First-principles data

[r2SCAN+rVV10] Ba1 Cl6 Cs4 [R-3c], (10-11) surface: E_surf = 0.2 J/m²
[DFT (r2SCAN)] G-phase Ti₆Ni₇Al₁₆, (111) surface, no spin: E_surf = 1.9 J/m²
[r2SCAN+rVV10] Mg5Te4S [I-4m2], (100) surface: E_surf = 0.5 J/m²
[DFT (r2SCAN)] HgZn15Si8O40 [P1], (111) surface (remark: may be polar): E_surf = 1.0 J/m²
[DFT (r2SCAN)] Be2Ge2AsP3 [C2], (101) surface: E_surf = 1.1 J/m²
[DFT (r2SCAN)] Co1 Ni1 V6 [Pm-3], (201) surface, no spin: E_surf = 3.1 J/m²
[DFT (r2SCAN)] Dy1 Ge2 Pt2 [I4/mmm], (103) surface: E_surf = 0.8 J/m²
[DFT (r2SCAN)] Mo8 W1 [I4/mmm], (301) surface: E_surf = 3.1 J/m²